First-principles data

PBE predicts that Zr$_{2}$SiN$_{4}$ [Pm] has an electron band mass of 0.93 m_0.